First-principles data

amorphous indium tin zinc oxide with In:Sn:Zn = 3:1:2 | r²SCAN (remark: a learned potential made the glass) | average In-O bond length 2.190 angstrom | average Sn-O bond length 2.082 angstrom | average Zn-O bond length 2.032 angstrom